Calculated properties

PET-OMat-S (machine-learned potential) predicts that V2CPb (P63/mmc, hexagonal) (at the lattice parameters of V2CSn) (remark: without LO-TO splitting) has an ω_max(Γ) of 672 cm-1. r2SCAN predicts that La2Ni3Ga (P-6m2, hexagonal) has a phonon-limited in-plane resistivity ρ_ab at 300 K of 48.42 uOhm cm, a phonon-induced electrical resistivity in the c direction at 300 K of 73.83 uOhm cm, an electron-phonon coupling constant λ of 0.536 and an electron MFP at 300 K of 4.219 nm. When unstrained ZnS (2H, P63mc) is measured, the band gap is 3.91 eV (2 K, gap at Gamma). M06-SX predicts that hexagonal zinc sulfide (uniaxial strain ∥ [11-20]: +1.2%) has a theoretical bandgap of 3.5 eV. PET-OMAD-S (machine-learned potential) gives ZrTi3S8 (R-3m) a VRH shear modulus G of 29.50 GPa, a Hill-averaged Young's modulus of 73.37 GPa, a largest normal-mode wavenumber at the simulation cell's Brillouin-zone center of 363.9 cm-1, a polycrystalline Poisson's ratio ν (Hill average) of 0.243, a longitudinal wave speed c_L in a polycrystal of 4.992 km/s and a transverse sound velocity v_t of the polycrystalline aggregate of 2.907 km/s. PBEsol gives ordered Sn1.5GeSi0.5N4 (R3m, rhombohedral) (under 6 GPa pressure) (remark: without LO-TO splitting) an ω_max(Γ) of 814 cm-1. r2SCAN+rVV10 predicts that Na3VS2Se2 (Fmm2, orthorhombic) has a harmonic average of the effective mass of holes over crystal directions of 0.613 m_0. r2SCAN+D4 gives Ag5Cu3 (P4/mmm, tetragonal) (uniaxial strain ∥ [110]: +1.5%) an atomic volume of 15 Å³/atom. optB88-vdW predicts that ordered Mg0.5Cd0.5Te (Pmc21, orthorhombic) (remark: doubtful: it includes the strain energy of another functional's geometry) has a formation energy from the elements of -0.7 eV/atom. HSE06 predicts that MnPdNi10 (C2/m, monoclinic) (remark: doubtful: the cell isn't fully relaxed) has a DOS within ~0.4 eV of E_F of 0.224 states/eV per atom, a near-E_F spin polarization of -5.82 % and a maximum local spin moment of 4.003 Bohr magnetons. r2SCAN+rVV10 gives PbGe9 (I-4m2, tetragonal) a DOS within ~0.2 eV of E_F of 0.039 states/eV per atom. PBEsol predicts that ordered Ga0.5Al0.5BN2 (Amm2, orthorhombic) has a CBM effective mass of 0.50 m_0. GFN1-xTB (tight binding) gives B3P2N (Cmcm, orthorhombic) an atomic volume of 13 Å³/atom. HSE06 predicts that LaScPtSi2 (I-4m2, tetragonal) has a theoretical bandgap of 0.0 eV. GLLB-SC predicts that SrSiAs2 (I-42d, tetragonal) has a CBM effective mass of 0.41 m_0. MACE-MPA-0 (machine-learned potential) predicts that AgPt (P4/nmm, tetragonal) (at the lattice parameters of RuPt) (remark: without LO-TO splitting) has an ω_max(Γ) of 232 cm-1. r2SCAN gives ZrGaSi (P-6m2, hexagonal) a ρλ figure of merit for basal-plane transport of 8.678 10⁻¹⁶ Ω m² and a ρλ product along [001] of 7.255 10⁻¹⁶ Ω m². MACE-MPA-0 (machine-learned potential) gives ordered Ta0.5Nb0.5As2 (Cm, monoclinic) (uniaxial strain ∥ [001]: +3%) (remark: without LO-TO splitting) an ω_max(Γ) of 255 cm-1. PBEsol gives TiCu2 (Fd-3m, cubic) a bulk modulus K of 149 GPa. PBEsol predicts that Al2CO (aluminum monoxycarbide) (I-42d, tetragonal) has a CBM effective mass of 0.37 m_0. HISS predicts that TlCu3O2 (P2, monoclinic) has an atomic volume of 16 Å³/atom. rev-vdW-DF2 predicts that NbCu2Pt (P4/mmm, tetragonal) has a DOS within ~0.2 eV of E_F of 1.214 states/eV per atom and a mean Fermi velocity ⟨v_F⟩ of 3.096 10⁵ m/s. PBEsol+D3 predicts that KHS (P21/m) (+2.4% biaxial strain in the (001) plane) has an atomic volume of 23 Å³/atom. HSE06 gives ordered Zn0.5Cd0.5Se0.25Te0.75 (C2, monoclinic) a theoretical bandgap of 1.7 eV. HSE06 gives LiCa4P3N6 (Im-3m, cubic) a bulk modulus K of 64 GPa.